an adlayer of chd on Ru(0001), 1.59 nm² cell, chd: 1,3-cyclohexadiene by rev-vdW-DF2 (remark: at best metastable in rev-vdW-DF2; a forced packing, past saturation) -> work function at an adsorbate density of 5.0 nm⁻² 3.28 eV, q_Bader per adsorbate (average, 5.0 nm⁻²) -0.35 e
anatase TiO2 with 2 N_O + 1 O vacancy per 8 f.u., lowest arrangement found, stress-free, space group C2/m, the ideal anatase cell's axes a ≤ b by PBEsol on r²SCAN+rVV10 geometries (remark: this method missed its lab check) -> ε∞ along a 6.34, ε^∞_bb 6.40, optical dielectric constant along the c axis 6.35
zinc-blende aluminum antimonide, Te_Sb, charge +1, no free-carrier scattering, 1e20 defects/cm³ by r²SCAN + T-matrix and Boltzmann transport (remark: this method missed its lab check on dopants that give free carriers) -> ⟨τph-def⁻¹⟩ at 0.5 THz (mass difference only) 0.00016 ns⁻¹, ⟨τph-def⁻¹⟩ at 1 THz (mass difference only) 0.0034 ns⁻¹, ⟨τph-def⁻¹⟩ at 1.5 THz (mass difference only) 0.038 ns⁻¹, ⟨τph-def⁻¹⟩ at 2 THz (mass difference only) 0.21 ns⁻¹, ⟨τph-def⁻¹⟩ at 3 THz (mass difference only) 0.27 ns⁻¹
cubic molybdenum [Im-3m, no. 229], substitutional S (Mo site) at the mixed-character 1/2⟨111⟩ dislocation with 71° between line and Burgers vector, Burgers vector 1/2⟨111⟩, line along ⟨111⟩, glide plane (110), one defect per 8.1 Å of line by GGA-PBEsol -> shortest bond length of S at the dislocation core 2.32 angstrom, q_Löwdin(S) at the dislocation core 0.05 e, lowest-energy site to core center distance 1.1 angstrom, excess Voronoi volume of the lowest-energy site, evaluated in the undecorated dislocation core -3.4 %
gaseous CHCCCH, 10 Pa in 100 Pa of N2 by unimolecular rate theory on r²SCAN-D4//PBE0-D3(BJ) (remark: the same calculation in ωB97M-V missed its lab check on main-group rates; faster routes may be missing) -> upper-limit log10 k_tot (k_tot in s⁻¹), single-step unimolecular dissociation, all channels, 100 °C -55.6, upper-limit log10 k_tot (k_tot in s⁻¹), single-step unimolecular dissociation, all channels, 200 °C -40.2, upper-limit log10 k_tot (k_tot in s⁻¹), single-step unimolecular dissociation, all channels, 300 °C -30.2, upper-limit log10 k_tot (k_tot in s⁻¹), single-step unimolecular dissociation, all channels, 400 °C -23.2
α-quartz silica, As_Si–V_O center, net spin 0 μB at charge +1 and 1 μB at charge 0, in a metastable form at charge 0 by r²SCAN (remark: from an extrapolated curve; such values missed their lab check) -> lattice relaxation energy in charge state 0, starting from the relaxed structure of charge state +1 3.20 eV
gas-phase dissociation CaMe → Ca + CH3 by PBE0-D3(BJ)//ωB97X-D3(BJ) (remark: not checked against measurements) -> dissociation energy at 0 K 1.59 eV
*CCCH2O → *CCCHO + *H over Cu(111) by optB88-vdW//rev-vdW-DF2 (remark: the same calculation in rev-vdW-DF2 missed its lab check) -> forward activation barrier from the adsorbed reactant 1.15 eV
gas-phase dissociative ionization e⁻ + ZrCl3(Me-amd) → ZrCl3⁺ + Me-amd + 2 e⁻, Me-amd: N,N'-dimethylacetamidinato by r²SCAN-D4//ωB97X-D3(BJ) (remark: not checked against measurements) -> minimum energy thermochemically required for the reaction at 0 K 12.31 eV
gas-phase reaction Mo((CH3)3CN)2(N(CH3)2)2 → MoH((CH3)3CN)2(N(CH3)2) + CH3NCH2 by r²SCAN-D4//PBE0-D3(BJ) (remark: the same calculation in ωB97M-V missed its lab check on main-group barriers) -> transition-state enthalpy relative to reactants at 298 K, one step 190.2 kJ/mol
N2 interstitial in amorphous In-Ga oxide with a cation ratio of In:Ga = 1:2, Fermi level at the conduction band minimum, against N2 gas by HISS (remark: a learned potential made the glass; not checked against measurements; without dispersion) -> SD of E_f over sites next to voids (q = 0) 0.44 eV
amorphous organosilicate dielectric (SiCOH) averaging 0.33 methyl groups per silicon atom (simulated as Si30C10O55H30), one triplet O2 molecule, at one cell's lowest site, centred 2.56 Å from the nearest atom of the undisturbed glass, closest contact O to H 2.65 Å by rev-vdW-DF2 on r²SCAN+rVV10 geometries (remark: not checked against measurements; the glass is a bond-switching model; the search can miss sites where the gas takes an electron or reacts) -> solution energy (relative to the free gas, negative if bound) -0.23 eV